As2 La2 Pt1 (space group P6₃/mmc) was studied in DFT-HSE06, where its theoretical band gap equals 0.0 eV.
Mn8 N1 (space group Fm3̄m) was studied in BEEF-vdW (remark: doubtful: it includes the strain energy of another functional's geometry), where its formation energy equals -0.1 eV/atom.
Within r²SCAN+D3(BJ)-ATM, Ba1 Ca1 Cu1 N1 (space group Cmcm) is found to have a volume of 23 Å³/atom.
Al1 Ga1 S1 Te1 (space group P3m1) was studied in HSE06+D3, where its theoretical band gap equals 1.6 eV.
V(Zn)⁰ (site 1 of 2) in Pd5 Sr4 Zn3 (space group P6̄m2) (36-atom cell, chemical potentials of the pure elements) was studied in optB88-vdW (remark: doubtful: it includes the strain energy of another functional's geometry), where its formation energy equals 1.3 eV.
The (101̄0) surface plane of Cr1 Li1 Se2 (space group P3̄m1) (9.5 Å thick layer) was studied in DFT-r2SCAN, where its net magnetic moment equals 0.8 μB/atom.
The (100) surface plane of Al1 Cu2 In1 S4 (space group I4̄2m) (10.8 Å thick layer) was studied in WC (remark: doubtful: it includes the strain energy of another functional's geometry), where its surface energy equals 0.9 J/m2.
Ba5 La3 S8 (space group R3̄m) was studied in DFT-HSE06, where its density of states within about 0.4 eV of the Fermi level equals 0.279 states/eV per atom.